With PET-MAD-S 1.6 (machine-learned potential), we obtain for ordered Mg<sub>0.5</sub>Cd<sub>0.5</sub>S [R3m, #160] a lowest zone-center optical phonon frequency (negative if imaginary) of 62.96 cm⁻¹.
Calculations on Mg<sub>2</sub>AgCd [Fm-3m, #225] with GGA-PBEsol yield a lowest zone-center optical phonon frequency (negative if imaginary) of 79.48 cm⁻¹.
With GGA-PBEsol, we obtain for InGaAs2 [P3m1] (-0.8% biaxial strain in the (0001) plane) a lowest zone-center optical phonon frequency (negative if imaginary) of 34.70 cm⁻¹.
Calculations on ScGaAl2N4 [Pm] with PET-MAD-S 1.6 (machine-learned potential) yield a lowest zone-center optical phonon frequency (negative if imaginary) of 156.4 cm⁻¹.
With SevenNet-0+D3(BJ) (machine-learned potential), we obtain for Hf2BaSrO6 [P4/mmm] a lowest zone-center optical phonon frequency (negative if imaginary) of 43.56 cm⁻¹.
With MACE-MPA-0 (machine-learned potential), we obtain for LaScO<sub>3</sub> [P2<sub>1</sub>/m, #11] a lowest zone-center optical phonon frequency (negative if imaginary) of 99.28 cm⁻¹.
Calculations on ordered Sc<sub>0.75</sub>Al<sub>0.25</sub>N [P4/mmm, #123] (-2.4% uniaxial strain parallel to [110]) with PET-OMAD-S+D3(BJ) (machine-learned potential) yield a lowest zone-center optical phonon frequency (negative if imaginary) of 110.8 cm⁻¹.
Calculations on GaAl<sub>2</sub>PAs<sub>2</sub> [I-4m2, #119] ((001)-plane biaxial strain: +3%, cell clamped out of plane) with GGA-PBE yield a lowest zone-center optical phonon frequency (negative if imaginary) of 85.34 cm⁻¹.
With SevenNet-0 (machine-learned potential), we obtain for Zr<sub>6</sub>CuZn [Pm-3, #200] a lowest zone-center optical phonon frequency (negative if imaginary) of 38.17 cm⁻¹.
Calculations on HfMoV2O8 [P2] with CHGNet 0.3.0 (machine-learned potential) yield a lowest zone-center optical phonon frequency (negative if imaginary) of -181.3 cm⁻¹.
With MACE-MPA-0 (machine-learned potential), we obtain for Cu5NiSn2 [Pmm2] a lowest zone-center optical phonon frequency (negative if imaginary) of 85.61 cm⁻¹.
Calculations on CuSbN<sub>2</sub> [I-42d, #122] with PET-MAD-S 1.6 (machine-learned potential) yield a lowest zone-center optical phonon frequency (negative if imaginary) of 69.08 cm⁻¹.
Calculations on NaAlSi [P4/nmm, #129] with PET-OMat-S (machine-learned potential) yield a lowest zone-center optical phonon frequency (negative if imaginary) of 115.1 cm⁻¹.
Calculations on BaCu2S2 [I4/mmm] (+2% uniaxial strain along [100]) with r2SCAN meta-GGA yield a lowest zone-center optical phonon frequency (negative if imaginary) of 61.30 cm⁻¹.
Calculations on ordered AlP<sub>0.5</sub>Sb<sub>0.5</sub> [R3m, #160] with GGA-PBEsol yield a lowest zone-center optical phonon frequency (negative if imaginary) of 69.46 cm⁻¹.
Calculations on Ag<sub>2</sub>PdO<sub>2</sub> [Immm, #71] with PET-OMat-S (machine-learned potential) yield a lowest zone-center optical phonon frequency (negative if imaginary) of 39.90 cm⁻¹.
With MACE-MPA-0 (machine-learned potential), we obtain for HfVO<sub>4</sub> [R-3m, #166] a lowest zone-center optical phonon frequency (negative if imaginary) of 94.82 cm⁻¹.
Calculations on Si2CGe [P-4m2] (-1% biaxial strain in the (001) plane) with GGA-PBE yield a lowest zone-center optical phonon frequency (negative if imaginary) of 142.9 cm⁻¹.
Calculations on Pd<sub>4</sub>VSi [Pmmn, #59] with MACE-MPA-0 (machine-learned potential) (remark: not the ground state) yield a lowest zone-center optical phonon frequency (negative if imaginary) of -67.12 cm⁻¹.
With r2SCAN+rVV10, we obtain for GeSSe [P3m1, #156] a lowest zone-center optical phonon frequency (negative if imaginary) of 150.6 cm⁻¹.
Calculations on Al<sub>3</sub>PAs<sub>2</sub> [Imm2, #44] with GGA-PBEsol yield a lowest zone-center optical phonon frequency (negative if imaginary) of 92.12 cm⁻¹, an average ε<sub>∞</sub> of 9.125 and a directionally averaged long-wavelength refractive index of 3.021.
With MACE-MPA-0 (machine-learned potential), we obtain for InGa<sub>3</sub>Al<sub>2</sub>N<sub>6</sub> [P-4m2, #115] a lowest zone-center optical phonon frequency (negative if imaginary) of 92.62 cm⁻¹.
Calculations on hexagonal ZnS (+2.25% [0001] uniaxial strain, lateral dimensions fixed) with PET-OMat-S+D3(BJ) (machine-learned potential) yield a lowest zone-center optical phonon frequency (negative if imaginary) of 71.25 cm⁻¹.
Calculations on ordered HgSe<sub>0.75</sub>Te<sub>0.25</sub> [Pmm2, #25] with GGA-PBEsol yield a lowest zone-center optical phonon frequency (negative if imaginary) of 18.23 cm⁻¹.